Calculated properties

zinc blende CuCl (F-43m); DFT-PBE; electronic part of the relative permittivity (ε<sub>el</sub>): 5.27; vs experimental value: electronic permittivity = 3.7